First-principles data

monoclinic PtI3Cl (Cc, monoclinic) was studied in r²SCAN+rVV10, where its calculated band gap equals 0.61 eV.
Within r2SCAN, TlAgSe (Pnma) is found to have a calculated band gap of 0.91 eV.
Within an optimally tuned hybrid, tetragonal NaSiBO4 (I-4, tetragonal) is found to have a calculated band gap of 10.04 eV.
Within r2SCAN, triclinic Sr(ClO4)2 (P-1, triclinic) is found to have a calculated band gap of 6.27 eV.
Na5LiO3 (P2/c) was studied in PBE, where its calculated band gap equals 1.94 eV.
monoclinic Hf2SbS5I (C2/m, monoclinic) was studied in HSE06, where its calculated band gap equals 1.55 eV.
Within r²SCAN+rVV10, orthorhombic VO(OH) (Pca21, orthorhombic) is found to have a calculated band gap of 0.30 eV.
Within HSE06, tetragonal CaTiN2 (I-42d, tetragonal) is found to have a calculated band gap of 3.81 eV.